First-principles data

When Sr on Hf's site next to a vacancy of O in monoclinic HfO2 (P21/c) (charge -2, on the O site with 3 Hf at 2.04 to 2.14 Å) is calculated with r²SCAN (remark: such values missed their lab check), the average initial-state O 1s core-level shift (CLS, binding-energy scale) from pristine bulk for 2 atoms in the shell 3.3 Å from the defect center, lower in value of the shell's 2 environments is -0.84 eV, the initial-state O 1s core-level binding energy shift relative to the pristine crystal for an atom 3.3 Å from the defect center (higher value of 2 inequivalent site types at that distance) is -0.36 eV, the O 1s binding energy shift relative to defect-free bulk in the initial-state approximation (single atom 3.5 Å from the defect centre) is -0.31 eV and the O 1s binding energy shift relative to defect-free bulk in the initial-state approximation (single atom 3.9 Å from the defect centre) is -0.27 eV. We ran r²SCAN on Va<sub>O</sub>–H<sub>i</sub> in hafnon (HfO<sub>4</sub>Si) (in the q = -3 charge state) (remark: such values missed their lab check) and found that its O 1s binding energy shift relative to defect-free bulk in the initial-state approximation (single atom 2.3 Å from the defect centre) is -1.39 eV, its O 1s binding energy shift relative to defect-free bulk in the initial-state approximation (single atom 2.5 Å from the defect centre) is -0.96 eV, its initial-state O 1s ΔBE referenced to the defect-free host (1 atom, distance to defect center 2.6 Å, algebraic minimum over 2 nonequivalent sites at that distance) is -1.49 eV, its initial-state O 1s core-level binding energy shift relative to the pristine crystal for an atom 2.6 Å from the defect center (higher value of 2 inequivalent site types at that distance) is -1.01 eV, its O 1s binding energy shift relative to defect-free bulk in the initial-state approximation (single atom 2.7 Å from the defect centre) is -1.13 eV and its initial-state O 1s ΔBE referenced to the defect-free host (1 atom, distance to defect center 2.9 Å, algebraic minimum over 2 nonequivalent sites at that distance) is -1.11 eV. We ran r²SCAN on In<sub>Ga</sub>–O<sub>i</sub> in monoclinic Ga<sub>2</sub>O<sub>3</sub> (charge state -2, O site with 3 Ga neighbours at 1.84–1.94 Å and Ga site with 6 O neighbours at 1.94–2.07 Å) (remark: such values missed their lab check) and found that its initial-state O 1s ΔBE referenced to the defect-free host (1 atom, distance to defect center 1.3 Å, algebraic minimum over 2 nonequivalent sites at that distance) is -2.16 eV, its initial-state O 1s core-level binding energy shift relative to the pristine crystal for an atom 1.3 Å from the defect center (higher value of 2 inequivalent site types at that distance) is -1.63 eV, its O 1s binding energy shift relative to defect-free bulk in the initial-state approximation (single atom 2.6 Å from the defect centre) is -0.73 eV, its initial-state O 1s ΔBE referenced to the defect-free host (1 atom, distance to defect center 2.7 Å, algebraic minimum over 2 nonequivalent sites at that distance) is -1.22 eV, its initial-state O 1s core-level binding energy shift relative to the pristine crystal for an atom 2.7 Å from the defect center (higher value of 2 inequivalent site types at that distance) is -1.09 eV and its O 1s binding energy shift relative to defect-free bulk in the initial-state approximation (single atom 2.8 Å from the defect centre) is -0.84 eV. We ran r²SCAN on La<sub>Zr</sub>–P<sub>Si</sub> in zircon-type O<sub>4</sub>SiZr (in the q = -2 charge state) (remark: such values missed their lab check) and found that its O 1s binding energy shift relative to defect-free bulk in the initial-state approximation (single atom 0.5 Å from the defect centre) is -0.42 eV, its O 1s binding energy shift relative to defect-free bulk in the initial-state approximation (single atom 2.2 Å from the defect centre) is 0.14 eV, its O 1s binding energy shift relative to defect-free bulk in the initial-state approximation (single atom 2.4 Å from the defect centre) is -0.15 eV, its initial-state O 1s ΔBE referenced to the defect-free host (1 atom, distance to defect center 2.7 Å, algebraic minimum over 2 nonequivalent sites at that distance) is -1.93 eV, its initial-state O 1s core-level binding energy shift relative to the pristine crystal for an atom 2.7 Å from the defect center (higher value of 2 inequivalent site types at that distance) is -0.77 eV and its O 1s binding energy shift relative to defect-free bulk in the initial-state approximation (single atom 3.0 Å from the defect centre) is -0.51 eV.